ZnNaRbTe2 (Cccm)
functional: r²SCAN+rVV10
D_calc: 4.31 g cm⁻³
energy above the convex hull of competing phases: 12 meV atom⁻¹
crystal binding energy relative to isolated atoms: 2.68 eV atom⁻¹

Nb2SiB2 (P4/mbm)
functional: DFT-PBEsol
formation energy from the elements: -0.5 eV atom⁻¹

GaVHfC (P-6m2)
functional: phonons alone in PBEsol, at 300 K
electron mean free path at 300 K: 4.1 nm

CaNiSi3 (P4mm)
functional: DFT (r2SCAN)
net spin moment: 0.0 μB/atom

GaNaK2P2 (Ibam)
functional: r²SCAN, of the electrons alone, at long wavelengths
birefringence δ: 0.360

Tc2MoZr (Fm-3m), wavelength: 633, thickness: 10
functional: DFT-PBEsol
minimum principal-axis plasma energy ħω_p,min: 4.20 eV
spectral reflectance at 633 nm: 69 %
Q_LSP (−ε′/ε″) at 633 nm: 0.10
lightness index L*: 85
redness (a*): 0.00
CIELAB b*: 2

TiMoP (P-62m)
functional: PBEsol, quasi-harmonic to first order
average linear thermal expansion coefficient from 300 to 1000 K calculated with PBEsol: 7.8 10⁻⁶/K
PBEsol coefficient of linear thermal expansion (CLTE) at 300 K, averaged over the three axes: 7.0 10⁻⁶/K
PBEsol Grüneisen parameter γ at 300 K: 1.78

BiCl2F (Pnma)
functional: r²SCAN+rVV10
volume per atom: 22 Å³/atom

GaIr3YSi (C2/m)
functional: DFT (r2SCAN)
formation energy from the elements: -0.9 eV atom⁻¹

TlAcLa2 (P4/mmm)
functional: r²SCAN+rVV10
net spin moment: 0.0 μB/atom

KGeBrF2 (P2_1/m)
functional: DFT (r2SCAN)
D_calc: 3.11 g cm⁻³
energy above the convex hull of competing phases: 53 meV atom⁻¹
crystal binding energy relative to isolated atoms: 3.70 eV atom⁻¹

K2SeS2 (Cmc21)
functional: an optimally tuned hybrid (PBE-based, with a spin-orbit correction)
calculated E_g,dir − E_g,fund (OT hybrid functional): 0.00 eV

BiOI (I4/mmm)
functional: r²SCAN+rVV10
calculated smallest direct gap: 2.30 eV
expt.: BiOI (P4/nmm): smallest direct gap 1.94 eV (298 K, optical absorption)

Tc3ReTh2 (P6_3/mmc)
functional: DFT (r2SCAN)
volume per atom: 19 Å³/atom

Hf2Nb3 (I4/mmm)
functional: DFT (r2SCAN)
D_calc: 10.77 g cm⁻³
energy above the convex hull of competing phases: 97 meV atom⁻¹
crystal binding energy relative to isolated atoms: 6.31 eV atom⁻¹
electronic density of states at the Fermi level N(E_F): 1.65 per eV per atom

Sc2Pr2As2O3 (I4/mmm)
functional: DFT (r2SCAN)
formation energy from the elements: -2.7 eV atom⁻¹